DFT results

In2GaAs2Sb (Pmm2), Al substituting for Ga (next to 4 As), 1 in 4 by DFT-LDA -> substitution energy -0.4 eV
ordered In0.5Al0.5P0.625Sb0.375 (Pm), S_P (site 4 of 5), 1/10 substitution by DFT (PBEsol) (remark: doubtful) -> substitution energy -0.2 eV